DFT (PBEsol) gives Al2PSb (R3m) (+3.6% shear strain between [1-100] and [11-20]) (remark: doubtful: the gap is so narrow that the bands may be inverted) a harmonic average of the effective mass of holes over crystal directions of 0.223 m_e. DFT (PBE) predicts that CdZn4S5 (P3m1, trigonal) (under biaxial strain of -2% in the (0001) plane) has a harmonic average of the effective mass of holes over crystal directions of 0.628 m_e. DFT-LDA predicts that Na6CdCl8 (Fm-3m, cubic) (remark: doubtful) has a harmonic average of the effective mass of holes over crystal directions of 2.142 m_e. DFT-LDA gives Cd5SeTe4 (I-4) a harmonic average of the effective mass of holes over crystal directions of 0.117 m_e.